| Crystal | Symmetry | System | Theory | Remark | Result |
|---|---|---|---|---|---|
| clean Rh(111) | - | surface Rh atom (bonded to 9 Rh, and to C of the adsorbate; 0.1 Å above the adsorbate-free surface's top heavy atom) beside the adsorbed product of the step SiMe3* → SiMe2* + Me* (earlier: SiMe3(NMe2) dissociates at its bond to NMe2), surface coverage 1.01 nm⁻² | PBEsol ΔSCF on r²SCAN+rVV10 geometries | its lab check passed, but had no case like this; the product may have lower forms | core-level Rh 3d5/2 binding energy (from the Fermi level, calibrated to one measured line) 307.07 eV; core-level Rh 3d5/2 binding-energy shift (relative to the substrate's own line) -0.15 eV |
| bare Co(0001) | - | surface Co atom (bonded to 9 Co, and to N and 2 Si of the adsorbate; level with the adsorbate-free surface's top heavy atom) beside intact adsorbed trisilylamine, coverage 1.19 per nm² | RPBE ΔSCF on r²SCAN+rVV10 geometries | its lab check passed, but had no case like this; its calibration, in a metal, may not carry over; at best metastable, as a reacted form is lower; about the mean of a spin-split line | core-level Co 2p3/2 binding energy (from the Fermi level, calibrated to one measured line) 778.22 eV |
| CHF₃ adsorbed on the clean MgO(100) surface | - | molecular adsorption, coverage 0.71 nm⁻² | RPBE-D3//r²SCAN+rVV10 | not checked against measurements | adsorption energy (negative if bound) -0.23 eV |
| hydroxylated ZnO(101̄0) (wurtzite) with 3.0 terminal OH, 3.0 bridging OH and 3.0 H₂O per square nanometre | - | reaction O-H* + SiH3(NiPr2) → O-SiH3* + HNiPr2 (first ligand exchange), 1.34 nm² supercell | rev-vdW-DF2//r²SCAN+rVV10 | not checked against measurements | adsorption energy before reaction (negative if bound) -0.59 eV; reaction energy (from the separated reactants to the separated products) -0.04 eV; reaction energy (from the separated reactants to the separated products, at the best site found) -0.68 eV; reaction energy (from the separated reactants to the adsorbed products, before desorption) -0.72 eV; desorption energy of the gaseous product 0.67 eV |
| low-cristobalite SiO₂(101) (single-silanol coverage: 4.9 nm⁻²) | - | band of the bend of OH bonded to Si (mixed with the bend of CH bonded to two C and Hf; one mode per cell) at the reacting site after the step O-Hf(C5H5)2Cl* + H2O → O-Hf(C5H5)2(OH)* + HCl (earlier: HfCp2Cl2 binds at O-H and loses Cl as HCl), 1.6 nm² surface cell | DFT-PBEsol | such values missed their lab check in r2SCAN+rVV10; another conformer than in r2SCAN+rVV10; the product may have lower forms | harmonic wavenumber 1146 cm-1 |
| clean Mo(110) | - | surface Mo atom (bonded to 10 Mo, and to 2 O of the adsorbate; 0.1 Å above the adsorbate-free surface's top heavy atom) beside intact adsorbed SO2, surface coverage 0.89 nm⁻² | r²SCAN on r²SCAN+rVV10 geometries | at best metastable, as a reacted form is lower | Bader charge of Mo (ground state) 0.36 e; Bader charge of Mo (with the core hole, counting its charge) -0.05 e |
| bare α-Al2O3(0001) | - | ligand transfer O* + BF3 → O-BF2* + F*, which hands F to a top Al atom (originally bonded to 3 O), 1.37 nm² cell | ωB97M-V//r²SCAN+rVV10 | not checked against measurements | activation barrier (from the adsorbed state) 0.05 eV; transition-state energy (relative to the separated reactants) -1.69 eV; overall barrier (largest rise from any state to a later one) 0.05 eV |
| hydroxylated β-Ga₂O₃(010) with 5.8 terminal and 5.8 bridging OH/nm² | - | reaction O-H* + O-Ga(OH)2* → (O)2Ga(OH)* + H2O (condensation; following O-H* + GaMe3 → O-GaMe2* + CH4 and then O-GaMe2* + H2O → O-GaMe(OH)* + CH4 and then O-GaMe(OH)* + H2O → O-Ga(OH)2* + CH4; the grafted Ga is bonded to one O and one OH of the surface), 1.37 nm² supercell | r²SCAN+rVV10 | - | H-O distance at the transition state (a bond that the reaction forms) 1.30 Å; Ga-O distance at the transition state (a bond that the reaction forms) 1.87 Å; O-H distance at the transition state (a bond that the reaction breaks) 1.14 Å; Ga-O distance at the transition state (a bond that the reaction breaks) 1.93 Å; lower bound on the transition state's imaginary frequency 126 cm-1 |
| slab model of the orthorhombic Pca21 Hf₀.₅Zr₀.₅O₂ (001) surface (free-standing, 6 cation layers) | - | polarization along c, alternating Hf and Zr planes, 1×2 surface cell, 2 × (OH⁻ on +P, H⁺ on −P), 2 Lu on Hf sites and 1 O vacancy per 53 Å² cell, dopants in the surface cation layer on the +P side | PBEsol on r²SCAN+rVV10 geometries | not checked against measurements; includes a lasting rearrangement of the host; sensitive to the arrangement of H | change on doping in the vacuum-level step (polarization's positive face minus polarization's negative face) 0.44 eV |
| cassiterite (tin dioxide) | - | helium at an interstitial site (Heᵢ), in the energetically most favorable arrangement on its migration route | DFT (r2SCAN) | not checked against measurements | lowest principal value of the elastic dipole (positive if it expands the crystal) (charge 0) 0.9 eV; middle principal value of the elastic dipole (positive if it expands the crystal) (charge 0) 1.0 eV; highest principal value of the elastic dipole (positive if it expands the crystal) (charge 0) 6.3 eV |
| amorphous Ga-Zn-O with Ga:Zn = 1:2 | - | Zn atom (with a share of the trapped electrons; neighbours O at 1.95, 2.00 and 2.07 Å; nearest metal Ga at 2.41 Å; 4.01 Å from the defect) at interstitial H (charge -1; as a hydroxyl; nearest metals Zn at 2.2 Å, Zn at 2.4 Å, Zn at 2.4 Å, Zn at 2.5 Å and Zn at 2.6 Å) | DFT (r2SCAN) | a learned potential made the glass; metals trap two of the electrons, and in HSE06 such forms are almost never as stable as charge +1; includes a lasting rearrangement of the glass | gain of s electrons in the atom's sphere (relative to the same atom without the defect) 0.11 |
| diamond cubic silicon | - | complex formed by gold on a lattice site and lithium at an interstitial site (Au_Si–Liᵢ), charge -1, spin 1/2, about C1 symmetry, nucleus: Si with 4 Si at 2.36 to 2.37 Å, 3.86 Å from the atom with the most spin | r²SCAN on HSE06 geometries | - | net spin on the atom (in its Voronoi cell) 0.031 electrons |
| Al₈SbAs₇ | #216 | substitutional iodine impurity at the arsenic site (I_As), atomically ordered alloy, substitution at the 4b Wyckoff site, 4 neighbouring Al atoms, average site–Al distance 2.48 Å | r²SCAN with HSE06 band edges | a further charge may be stable | highest stable charge 2 e; lowest stable charge 0.00 e |
| m-zirconia | - | complex formed by a substitutional chlorine impurity at the oxygen site and a substitutional strontium impurity at the zirconium site (Cl_O–Sr_Zr), energetically preferred configuration in each charge state | hybrid DFT (HSE06) | not checked against measurements | change in formation energy at a hydrostatic volume change of -1.5% (charge -1, Fermi level at the valence band top) 291 meV; change in formation energy at a hydrostatic volume change of +1.5% (charge -1, Fermi level at the valence band top) -316 meV; change in formation energy at -2% biaxial strain in the (001) plane (charge -1, Fermi level at the valence band top) 1126 meV; change in formation energy at +2% biaxial strain in the (001) plane (charge -1, Fermi level at the valence band top) -967 meV; change in formation energy at -1% strain under uniaxial stress along [100] (charge -1, Fermi level at the valence band top) 109 meV; change in formation energy at +1% strain under uniaxial stress along [100] (charge -1, Fermi level at the valence band top) -122 meV |
| wz-AlN:In,Lu with 4.17% In and 4.17% Lu as percentages of all cation sites | - | zero pressure, single Al₄₄In₂Lu₂N₄₈ SQS realization, uniform (no nucleation or domain walls) switching through the layered hexagonal structure | r²SCAN+rVV10 | this method missed its lab check; real films switch at far lower fields | intrinsic coercive field from the path's steepest slope (forward) 30.9 MV/cm; intrinsic coercive field from the path's steepest slope (backward) 30.5 MV/cm |
| bare GaSb(110) | - | etch step *GaF + HF(g) → *GaF-F + H (on 1 Sb), where F is shared with Ga (HF splitting its H-F bond; once the site has reacted with 1 HF), 1.58 nm² cell | r²SCAN+rVV10 | - | change in the cell's outward dipole (at the transition state, from the surface before the step) -0.04 e Å; change in the cell's outward dipole (with the products adsorbed, from the surface before the step) -0.02 e Å |
| a shorted capacitor of wurtzite Al0.67Sc0.33N (0001) between VN(001) electrodes | - | 8 cation planes thick, ordered alloy with zigzag chains of the rarer cation, rock-salt VN strained to fit the film, abrupt single-domain model | RPBE on r²SCAN+rVV10 geometries | the same calculation in HSE06 missed its lab check; sensitive to spin | electron barrier (interface that the polarization points away from) 1.27 eV; electron barrier (interface that the polarization points toward) 0.56 eV; hole barrier (interface that the polarization points away from) 1.41 eV; hole barrier (interface that the polarization points toward) 2.12 eV |
| clean NiSi(010) (Pnma setting, b the shortest axis) | - | surface Ni atom (bonded to 4 Si, and to Zr of the adsorbate; 0.1 Å below the adsorbate-free surface's top heavy atom) beside intact adsorbed Zr(NMe2)4, surface coverage 0.44 nm⁻² | r²SCAN+rVV10 | the thin slab distorts; the surface is metastable, as it has a lower form; partly dissociated, with a bond stretched by over 18% | shortest bond length Ni-Si 2.21 Å; longest bond length Ni-Si 2.36 Å; bond length Ni-Zr (to the adsorbate) 2.98 Å |
| IrAl₃ | #194 | free-standing [21̄1̄0] NW (diameter 1.35 nm), wire stoichiometry Al₃₀Ir₁₀, 40 atoms in the 1D unit cell | PBEsol on rescaled r²SCAN geometries | - | density of states at the Fermi level 0.348 states/(eV atom) |
| Be-doped InSb (F-43m, 9.0×10²⁰ cm⁻³, 6.25% of In sites substituted) | - | non-SOC calculation, ordered array of charge-neutral dopants, undoped r2SCAN+rVV10 cell parameters | HSE06 on r²SCAN geometries | this method missed its lab check | rise of the absorption edge 0.628 eV; optical effective mass of the holes 0.403 m_e; unscreened plasma energy 1.76 eV |
| ScAl7N8 | Cm | interstitial W, an ordered alloy | DD-RSH-CAM | a lower state may be missing; a charge may not be stable; a further charge may be stable; this method missed its lab check | lowest stable charge -3 e |
| amorphous multicomponent oxide with In, Ga and Zn cations in a mole ratio of 1:3:6 | - | O atom (neighbours Zn at 1.92 Å (which has 3 O), Zn at 1.96 Å (4 O), Zn at 2.03 Å (3 O), In at 2.35 Å (5 O); 2.66 Å from the defect) at an O vacancy (charge 0; the missing O was bonded to 1 Ga and 3 Zn; nearest metals Zn at 1.4 Å, Ga at 1.6 Å, Zn at 2.4 Å, Zn at 2.6 Å and Zn at 3.3 Å) | DFT (r2SCAN) | not checked against measurements; a learned potential made the glass; includes a lasting rearrangement of the glass; with the core hole its sign may differ | initial-state O 1s binding-energy shift (relative to its element's mean in the defect-free film) 0.05 eV; initial-state O 1s binding-energy shift (relative to the same atom without the defect) 0.34 eV |
| amorphous multicomponent oxide with In, Ga and Zn cations in a mole ratio of 2:3:1 | - | Ga atom (bonded to 4 O at 1.83 to 1.86 Å) (the lower in coupling of 2 such), defect-free quenched configuration #5 | DFT (r2SCAN) | such values missed their lab check; a learned potential made the glass | quadrupole coupling C_Q of ⁷¹Ga -15.8 MHz; field-gradient asymmetry η 0.54 |
| low-density a-InGaZnO₄ (ρ = 4.75 g/cm³) | - | Ga atom (bonded to 4 O; 3.68 Å from the defect) at an O vacancy holding two H (charge 0; as two H on metals; the missing O was bonded to 1 In and 3 Zn; nearest metals Zn at 1.8 Å, In at 1.9 Å, Zn at 2.0 Å, Zn at 3.2 Å and Zn at 3.2 Å) | DFT (r2SCAN) | such values missed their lab check; a learned potential made the glass; includes a lasting rearrangement of the glass | quadrupole coupling C_Q of ⁷¹Ga 25.9 MHz; field-gradient asymmetry η 0.19 |
| gaseous Zr(OtBu)2 | - | name: bis(tert-butoxo)zirconium | binary-encounter-Bethe (BEB) theory on G0W0 levels//ωB97X-D3(BJ) | not checked against measurements; spin-contaminated | electron-impact ionization rate coefficient (Maxwellian electrons, kT = 2 eV) 3.3e-15 m³/s; electron-impact ionization rate coefficient (Maxwellian electrons, kT = 3 eV) 1.4e-14 m³/s; electron-impact ionization rate coefficient (Maxwellian electrons, kT = 5 eV) 6.1e-14 m³/s; electron-impact ionization rate coefficient (Maxwellian electrons, kT = 10 eV) 2.6e-13 m³/s |
| anatase cell of 16 TiO₂ units with scandium replacing 1 of the titanium atoms and 1 Li in the interstices | - | most stable configuration found, fully relaxed cell, orthorhombic Pmm2, parent anatase axes with a ≤ b | r²SCAN+rVV10 | not checked against measurements | lattice constant a 3.799 Å; lattice constant b 3.813 Å; lattice constant c 9.507 Å; volume per formula unit 34.43 Å³ |
| gaseous Y(NH2NH)Cl2 | - | - | ωB97X-D3(BJ) | - | dipole moment 5.39 D |
| reaction Ni(tmeda)Cl2* → Ni(tmeda)Cl* + Cl* on Al/Ni-terminated NiAl(110) precovered with 5.5 C2H5 per nm² | - | 1.64 nm² cell, tmeda: tetramethylethylenediamine | harmonic transition-state theory on rev-vdW-DF2 | this method missed its lab check on clean surfaces' barriers; the layer has a lower arrangement that the search missed; the saddle has no imaginary mode on a rigid slab; the layer rearranges into a higher form than its reference, and a lower one may exist; the search may have missed a lower arrangement of the layer; may be too fast, as any rise to the separated fragments isn't counted | log10 of the forward rate constant in s⁻¹ (200 °C) 8.1; log10 of the forward rate constant in s⁻¹ (300 °C) 9.0; log10 of the forward rate constant in s⁻¹ (400 °C) 9.6 |
| amorphous In-Ga-O with In:Ga = 1:5 | - | O atom (bonded to 3 Ga; 3.39 Å from the defect) at an O vacancy (charge 0; the missing O was bonded to 4 Ga; nearest metals Ga at 1.9 Å, Ga at 1.9 Å, Ga at 2.4 Å, Ga at 2.8 Å and Ga at 3.1 Å) | DFT (r2SCAN) | not checked against measurements; a learned potential made the glass; includes a lasting rearrangement of the glass; with the core hole its sign may differ | initial-state O 1s binding-energy shift (relative to its element's mean in the defect-free film) -0.79 eV; initial-state O 1s binding-energy shift (relative to the same atom without the defect) -0.70 eV |
| amorphous multicomponent oxide with In, Ga and Zn cations in a mole ratio of 2:1:3 | - | O atom (neighbours Zn at 2.08 Å (which has 4 O), In at 2.11 Å (4 O), In at 2.11 Å (5 O), In at 2.35 Å (6 O); 1.98 Å from the defect) at an O vacancy (charge +2; the missing O was bonded to 2 In and 2 Zn; nearest metals Zn at 2.1 Å, In at 2.3 Å, In at 2.3 Å, Zn at 2.4 Å and Zn at 3.5 Å), convolved with a 1 eV broadening function, energies calibrated on the observed peak of ZnO | LAK with a full core hole on r²SCAN geometries | such values missed their lab check; a learned potential made the glass | onset of the O K-edge absorption (where the cross-section reaches 0.25 Mb) 531.28 eV; centroid of the O K-edge absorption (over 528 to 548 eV) 538.34 eV; peak energy of the O K-edge absorption (1st of 4 peaks) 533.0 eV; peak energy of the O K-edge absorption (2nd of 4 peaks) 535.3 eV; peak energy of the O K-edge absorption (3rd of 4 peaks) 539.3 eV; peak energy of the O K-edge absorption (4th of 4 peaks) 543.0 eV |
| Al₂SbAs | #115 | substitutional germanium impurity at the antimony site (Ge_Sb), chemically ordered alloy | r²SCAN+rVV10 with HSE06 band edges | not converged with the cell's size; spin-orbit coupling matters here, and is left out; this method missed its lab check | transition level above valence band (0/-1) 0.34 eV; transition level below conduction band (0/-1) 0.99 eV |
| bilayer of H-MoSTe (S-Mo-Te from the bottom) on H-MoSTe (Te-Mo-S from the bottom) in AbA BaB stacking | - | site letters run upward through the stack, cations lowercase and anions uppercase | optB86b-vdW | not checked against measurements | computed band gap 0.4 eV |